Calculated properties

| formula | space group | case | method | remark | result |
|---|---|---|---|---|---|
| Ge dangling bond with three Ge back-bonds in the presence of added SH, near the HfO₂/Ge(001) interface | - | in the germanium layer, 0.6 Å away from interface 2 with HfO₂, bottom (001) face | HISS | one site in one model; shallow levels aren't counted; a lower structure may be missing; the passivant also bonds to other atoms; includes a wider rearrangement of the stack; a nearby site is lower; a lower state of another sort isn't counted; its depth differs with its charge | stable charge q for EV ≤ EF ≤ EC of Ge 0.00 e |
| S adsorbed on clean Nb(110), coverage 9.8 nm⁻² | - | removal of one surface atom as Nb(g), in-plane supercell area: 0.92 nm2 | RPBE//r2SCAN+rVV10 | not checked against measurements; a rebuilt layer, which a real surface needn't reach; an upper bound | energy required for removal at the least strongly held site found, any ligands being taken from the surface 6.70 eV |
| TaC | Fm3̄m | iron diffusion by exchange with a vacancy, on the C sublattice, in a pair with one C vacancy | r²SCAN | not checked against measurements | binding energy of the solute–vacancy pair (positive values mean binding) 0.08 eV |
| bilayer of WSiGeN4 (N-Si-N-W-N-Ge-N from the bottom) in AbBcBbA CbBaBbC stacking | - | site order: bottom to top, uppercase = anion | r2SCAN+rVV10 | - | perpendicular distance between facing atomic planes of neighbouring layers 3.035 Å; in-plane rigid-layer mode frequency 8.8 cm^-1; ω_LBM (rigid layers) 25.4 cm^-1 |